DFT results

Rb2InBiI6 (R3, no. 146) by HSE06 hybrid DFT -> energy of formation -1.06 eV per atom
YCuS2 (P3m1, no. 156) by r2SCAN meta-GGA -> energy of formation -1.63 eV per atom
Y2ZnGeO6 (R-3) by SevenNet-0 (machine-learned potential) -> energy of formation -2.55 eV per atom
W3Ta (Pm-3n, no. 223) by DFT (PBEsol) -> energy of formation 0.12 eV per atom
Ge7C3 (Imm2, no. 44) by HSE06 hybrid DFT -> energy of formation 0.57 eV per atom
K2CaTiS4 (P2/m) by vdW-DF2 -> energy of formation -1.85 eV per atom
Cd2OSe (I-42d, no. 122) by HSE06 hybrid DFT -> energy of formation -0.84 eV per atom
V6C3N (R3, no. 146) by r²SCAN+SOC -> energy of formation -0.76 eV per atom
cubic double perovskite Ba2ScTaO6 by HSE06 hybrid DFT -> energy of formation -3.36 eV per atom
TiTaCo2Si2 (Amm2) by rVV10 -> energy of formation -0.28 eV per atom
Sc2As2STe5 (R3m, no. 160) by rVV10 -> energy of formation -0.71 eV per atom
CdPbBr6 (R-3) by BEEF-vdW -> energy of formation -0.73 eV per atom